## PtPdIr₂Si₄ (space group Pm)
MACE-MPA-0 (machine-learned potential) results
K0: 194 GPa